DFT results

According to scalar-relativistic ωB97M-V, the silicon–yttrium neutral-atom pair in isolation (lowest electronic state found, head-on collision, vs. center-of-mass energy) (remark: not checked against measurements) has a r_min at 1 eV of 1.890 Å, a r_min at 3 eV of 1.775 Å, a r_min at 10 eV of 1.558 Å, a r_min at 30 eV of 1.314 Å, a r_min at 100 eV of 1.031 Å and a r_min at 300 eV of 0.753 Å.
At the scalar-relativistic MP2 level, the aluminum–bromine neutral-atom pair in isolation (lowest electronic state found, head-on collision, vs. center-of-mass energy) (remark: not checked against measurements) shows a r_min at 1000 eV of 0.4889 Å and a r_min at 3000 eV of 0.3205 Å.
At the scalar-relativistic MP2 level, the phosphorus–scandium neutral-atom pair in isolation (lowest electronic state found, head-on collision, vs. center-of-mass energy) (remark: not checked against measurements) shows a r_min at 1 eV of 1.707 Å, a r_min at 3 eV of 1.635 Å, a r_min at 10 eV of 1.443 Å, a r_min at 30 eV of 1.199 Å, a r_min at 100 eV of 0.939 Å and a r_min at 300 eV of 0.688 Å.
According to scalar-relativistic ωB97M-V, the nickel–technetium neutral-atom pair in isolation (lowest electronic state found, head-on collision, vs. center-of-mass energy) (remark: not checked against measurements) has a r_min at 1 eV of 1.742 Å, a r_min at 3 eV of 1.647 Å, a r_min at 10 eV of 1.460 Å, a r_min at 30 eV of 1.253 Å, a r_min at 100 eV of 1.017 Å and a r_min at 300 eV of 0.805 Å.
At the scalar-relativistic CCSD(T) level, the nitrogen–cadmium neutral-atom pair in isolation (lowest electronic state found, head-on collision, vs. center-of-mass energy) (remark: not checked against measurements) shows a r_min at 1000 eV of 0.4407 Å and a r_min at 3000 eV of 0.2835 Å.
At the scalar-relativistic LDA level, an isolated pair of neutral Pd and Cs atoms (lowest electronic state found, head-on collision, by centre-of-mass energy) (remark: not checked against measurements) shows a r_min at 1000 eV of 0.723 Å and a r_min at 3000 eV of 0.523 Å.
According to scalar-relativistic PBE0, the zinc–arsenic neutral-atom pair in isolation (lowest electronic state found, head-on collision, vs. center-of-mass energy) (remark: not checked against measurements) has a r_min at 1000 eV of 0.575 Å and a r_min at 3000 eV of 0.4002 Å.
According to scalar-relativistic Hartree-Fock, an isolated pair of neutral In and Os atoms (lowest electronic state found, head-on collision, by centre-of-mass energy) (remark: not checked against measurements) has a r_min at 300 eV of 0.991 Å, a r_min at 1000 eV of 0.745 Å and a r_min at 3000 eV of 0.549 Å.